crystal & space group & case & theory & remark & free-to-bound emission linewidth at 0 K (electron capture in charge state +3) [eV] \\
\hline
monoclinic HfO2 & P21/c & Nb on Hf's site next to a vacancy of O, on the O site with 3 Hf neighbours at a mean 2.08 Å, net spin 0 μB at charge +3 and 1 μB at charge +2 & DD-r2SCAN & the pair isn't bound at some charges; such values missed their lab check & 0.54 \\